crystal & space group & case & method & result \\
\hline
Be2Sn2As3P & C2 & - & DFT-r2SCAN & rms displacement of As along the a axis at 298 K 0.083 Å; As rms displacement from equilibrium along b, ⟨u_b²⟩^(1/2), at 298 K 0.082 Å; As c-axis RMS displacement at 298 K 0.082 Å; rms displacement of P along the a axis at 298 K 0.080 Å; P rms displacement from equilibrium along b, ⟨u_b²⟩^(1/2), at 298 K 0.082 Å; P c-axis RMS displacement at 298 K 0.083 Å \\
ScNbCo$_{2}$ & P4/mmm & - & r2SCAN + SOC & magneto-crystalline anisotropy energy density K$_{MCA}$ -0.26 MJ/m³; magnetic anisotropy energy (MAE) -0.050 meV per magnetic atom \\
Nb$_{3}$Fe$_{8}$Pt & R3m & - & r2SCAN + SOC & magneto-crystalline anisotropy energy density K$_{MCA}$ -2.05 MJ/m³; magnetic anisotropy energy (MAE) -0.26 meV per magnetic atom \\
double perovskite Sr2MgUO6 & - & Nb dopant on a U site (NbU), in the growth that favours it most & r2SCAN with HSE06 band edges & formation energy at the VBM for charge state 0 1.38 eV; formation energy at the VBM for charge state -1 2.41 eV \\
In$_{2}$(CN$_{2}$)$_{3}$ & R$\bar{3}$c & at 300 K & DFT-r2SCAN & lattice thermal conductivity 7.1 W m⁻¹ K⁻¹; lattice thermal conductivity without isotope scattering 7.1 W m⁻¹ K⁻¹; lattice thermal conductivity κ$_{L}$ for 100 nm grains 4.4 W m⁻¹ K⁻¹; thermal diffusivity of the lattice 3.7 mm²/s; heat-capacity-weighted mean anharmonic linewidth relative to frequency (%) 2.0 \\
BaOs$_{2}$F$_{12}$ & P$\bar{1}$ & - & r2SCAN+rVV10 & abs(C$_{Q}$) for Os 54.8 MHz; highest Os NQR frequency 29.3 MHz \\
Ca8AuSn2 & C2/m & - & DFT-r2SCAN & EFG tensor eigenvalue V$_{zz}$ for Au -5.29 ×10²¹ V/m²; η$_{Q}$(Au) 0.19; abs(C$_{Q}$) for Au 70.0 MHz; highest Au NQR frequency 35.2 MHz \\
Ti$_{2}$Ir & Cmcm & - & DFT-r2SCAN & EFG tensor eigenvalue V$_{zz}$ for Ir 12.5 ×10²¹ V/m²; η$_{Q}$(Ir) 0.09; abs(C$_{Q}$) for Ir 247 MHz; highest Ir NQR frequency 124 MHz \\
NiRhPdSn & I-4m2 & - & DFT-r2SCAN & Weiss temperature 49 K \\
Rb$_{2}$MnIr$_{3}$O$_{12}$ & R$\bar{3}$m & - & DFT-r2SCAN & η$_{Q}$(Ir) 0.07; abs(C$_{Q}$) for Ir 346 MHz; highest Ir NQR frequency 173 MHz \\
Zr$_{4}$AuAlN$_{2}$ & P$\bar{6}$m2 & - & DFT-r2SCAN & EFG tensor eigenvalue V$_{zz}$ for Au -51.2 ×10²¹ V/m²; η$_{Q}$(Au) 0.00; abs(C$_{Q}$) for Au 677 MHz; highest Au NQR frequency 338 MHz \\
GdPdBi & F-43m & - & r2SCAN + SOC & orbital magnetic moment of gadolinium with spins along [1 $\bar{1}$ 1] -0.004 μ_B; orbital magnetic moment of gadolinium with spins along [110] -0.009 μ_B \\